Computed values

Task: estimate the SevenNet-0 (machine-learned potential) result for Na4CTe6O (P-62m) (remark: doubtful: it relaxed to a cell whose proportions differ from the given one's by over 8%).
Answer: lowest Γ-point phonon frequency excluding acoustic modes (imaginary reported as negative) -366.2 cm-1

Q: What does DFT-PBEsol give for Zr2PbSrO6 (I-42m) (-3% equibiaxial strain in (001))?
A: The lowest Γ-point phonon frequency excluding acoustic modes (imaginary reported as negative) is -53.71 cm-1.

Q: What does DFT-PBEsol give for Mg2AgAu (Fm-3m)?
A: The lowest Γ-point phonon frequency excluding acoustic modes (imaginary reported as negative) is 78.85 cm-1.

Q: What does MACE-MPA-0 (machine-learned potential) give for KYHf2O6 (Amm2)?
A: The lowest Γ-point phonon frequency excluding acoustic modes (imaginary reported as negative) is -51.19 cm-1.

Task: estimate the DFT-PBEsol result for Ba2ZrTiO6 (Fm-3m) (-1.6% biaxial strain in the (110) plane).
Answer: lowest Γ-point phonon frequency excluding acoustic modes (imaginary reported as negative) 87.64 cm-1, average ε_∞ 5.677 and mean long-wavelength refractive index 2.383

Q: What does PBE+D3(BJ) give for Al2MgAs2 (R-3m) (remark: doubtful)?
A: The lowest Γ-point phonon frequency excluding acoustic modes (imaginary reported as negative) is 84.19 cm-1.

Task: estimate the PET-OMat-S (machine-learned potential) result for Ni3RuN (C2/m).
Answer: lowest Γ-point phonon frequency excluding acoustic modes (imaginary reported as negative) 75.87 cm-1

Q: What does DFT-PBEsol give for tetragonal PtS (+3% equibiaxial strain in (100))?
A: The lowest Γ-point phonon frequency excluding acoustic modes (imaginary reported as negative) is 101.4 cm-1.

Task: estimate the PET-OMat-S+D3(BJ) (machine-learned potential) result for AlIn4P3Sb2 (Cm).
Answer: lowest Γ-point phonon frequency excluding acoustic modes (imaginary reported as negative) 31.65 cm-1

Q: What does MACE-MPA-0 (machine-learned potential) give for VHf4C5 (I4/mmm)?
A: The lowest Γ-point phonon frequency excluding acoustic modes (imaginary reported as negative) is -89.89 cm-1.

Q: What does PET-MAD-S 1.6 (machine-learned potential) give for Al2LaRbGe2 (Pmm2)?
A: The lowest Γ-point phonon frequency excluding acoustic modes (imaginary reported as negative) is 52.57 cm-1.

Task: estimate the Tersoff (force field) result for SiGe7 (Pmm2) (+0.75% [100]/[010] shear strain).
Answer: lowest Γ-point phonon frequency excluding acoustic modes (imaginary reported as negative) 109.7 cm-1